Calculated properties

## monoclinic Ca4PdIn in C2/c, No. 15, (001) surface, thickness t = 5.6 Å
hybrid DFT (HSE06) results
work function: 2.76 eV

## Y2ScZn in P4mm, (110) surface, 4.8 Å film
WC results
work function: 2.39 eV

## rhombohedral CoPdGe2Si2 in R3m, No. 160, (11-20) surface, thickness t = 7.9 Å
hybrid DFT (HSE06) results
work function: 4.94 eV

## rhombohedral Co3Pt3Ni in R3m, No. 160, (11-20) surface, thickness t = 4.0 Å
DFT (r2SCAN) results
work function: 4.65 eV